## HgIrAc$_{2}$ (R$\bar{3}$m), 193Ir Mössbauer effect
DFT-r2SCAN results
quadrupole splitting (Ir): -1.28 mm/s
field gradient Vzz (Ir): -8.32 ×10²¹ V/m²
field gradient's asymmetry (Ir): 0.00

## IrLa$_{3}$Sb (Pnma), 193Ir Mössbauer effect
r2SCAN+rVV10 results
quadrupole splitting (Ir): -3.69 mm/s
field gradient Vzz (Ir): -22.6 ×10²¹ V/m²
field gradient's asymmetry (Ir): 0.61

## AuAgY$_{2}$Se$_{4}$ (P$\bar{6}$m2), 197Au Mössbauer effect
r2SCAN+rVV10 results
quadrupole splitting (Au): -4.36 mm/s
field gradient Vzz (Au): -41.1 ×10²¹ V/m²
field gradient's asymmetry (Au): 0.00

## Zr4IrPt (P4/mcc), 193Ir Mössbauer spectrum
DFT-r2SCAN results
quadrupole splitting (Ir): -3.60 mm/s
field gradient Vzz (Ir): -23.3 ×10²¹ V/m²
field gradient's asymmetry (Ir): 0.00